Simulation summary

- Ba4As2ICl (P2/m): r²SCAN+rVV10 formation energy -1.88 eV per atom
- Y$_2$Fe$_3$Rh$_2$B$_4$ (Fmmm): r2SCAN formation energy -0.48 eV per atom
- K$_2$TiSi$_6$O$_{15}$ (Cc): r2SCAN formation energy -2.99 eV per atom
- PtAgBi$_6$ (R$\bar{3}$): r²SCAN+rVV10 formation energy 0.02 eV per atom
- inverse perovskite Ba$_3$PbO: r²SCAN+rVV10 formation energy -1.65 eV per atom
- Y$_2$Zn$_3$ (Immm): r2SCAN formation energy -0.35 eV per atom
- Sr$_2$RhIrZn$_6$ (R$\bar{3}$m): r2SCAN formation energy -0.38 eV per atom
- MgTaNi$_2$ (P4/mmm): r2SCAN formation energy -0.14 eV per atom
- Nb$_2$W$_8$Mo (C2/m): r2SCAN formation energy -0.04 eV per atom
- YGaSnBr$_6$ (P4$_2$nm): r²SCAN+rVV10 formation energy -1.29 eV per atom
- Na2ZrSn3Se6 (C2/m): r²SCAN+rVV10 formation energy -0.96 eV per atom
- BaNiZn$_{11}$ (C2/m): r2SCAN formation energy -0.12 eV per atom
- Nb$_2$FeSi$_2$ (Immm): r2SCAN formation energy -0.59 eV per atom
- Ba$_4$AgInO (Cmcm): r2SCAN formation energy -0.98 eV per atom
- ScPt$_2$Al (Fm$\bar{3}$m): r2SCAN formation energy -1.18 eV per atom
- Fr4PuO5 (I4): r²SCAN+U formation energy -2.04 eV per atom